Calculated properties

Compound	System	Functional	Result
CH3CHCHC adsorbed on the Ru(10-15) surface	-	rev-vdW-DF2	net QTAIM charge on the adsorbate -0.65 e; adsorption-induced work function change at a coverage of one adsorbate per 1.35 nm² -0.30 eV; highest adsorbate normal-mode frequency (harmonic approximation) 3019 cm-1
EtOH adsorbed on bare α-MoO3(010)	molecular adsorption, coverage 0.77 nm⁻²	r2SCAN+rVV10	net atoms-in-molecules (Bader) charge on the adsorbate 0.03 e; adsorption-induced change in vacuum level, ΔE_vac -0.45 eV